crystal & space group & case & method & defect formation energy with E$_{F}$ halfway between the VBM and CBM [eV] \\
\hline
Ca$_{4}$GeP$_{4}$ & P4$_{2}$/nmc & O incorporated on the P sublattice (O$_{P}$), in the growth that favours it most & r²SCAN with HSE06 band edges & 1.47 \\